Au3In4Sb2 in P3m1, Ni substituting for Au (next to 7 In and 1 Sb), 1 in 12 by PBEsol -> density of states within about 0.4 eV of the Fermi level 0.361 states/eV per atom
MgTi2C in R-3m, neutral Mg on the Ti site, 28-atom cell by r2SCAN -> density of states within about 0.4 eV of the Fermi level 0.533 states/eV per atom
Pt8In2P in Cmmm, Cd substituting for In, 1 in 6 by HSE06 -> density of states within about 0.4 eV of the Fermi level 0.412 states/eV per atom
Ag2Au2GeSb3 in P4/mmm by PBEsol -> density of states within about 0.4 eV of the Fermi level 0.472 states/eV per atom
La4MgIn3 in R-3m by vdW-DF-C09 -> density of states within about 0.4 eV of the Fermi level 0.867 states/eV per atom
MgScGa6 in P4/mmm, Ge atom occupying a Ga lattice site (site 1 of 2), 1 in 24 by HSE03 -> density of states within about 0.4 eV of the Fermi level 0.353 states/eV per atom
Ba2CuO3 in Immm, P substituting for Cu, 20% P by HSEsol (remark: doubtful: the average over energy may be far from the value at the Fermi level itself, and can even change the other way) -> density of states within about 0.4 eV of the Fermi level 0.094 states/eV per atom
Pt4Pd5Ge4 in P-1, neutral Pt vacancy, 26-atom cell by r2SCAN -> density of states within about 0.4 eV of the Fermi level 0.332 states/eV per atom
La3Cu2Al3 in P21/m by r2SCAN-L -> density of states within about 0.4 eV of the Fermi level 0.748 states/eV per atom
Y7Ni2Te2 in Imm2 by SOGGA -> density of states within about 0.4 eV of the Fermi level 0.930 states/eV per atom
YZr2Ni9 in R-3m by PBEsol -> density of states within about 0.4 eV of the Fermi level 1.012 states/eV per atom, shear modulus (Hill average) 75.77 GPa, Young's modulus (Hill average) 199.6 GPa, elastic constant C11 291.4 GPa, elastic constant C12 139.6 GPa, elastic constant C13 116.5 GPa
Sc2FeAl4Si2 in I4/mmm by r2SCAN-L -> density of states within about 0.4 eV of the Fermi level 0.430 states/eV per atom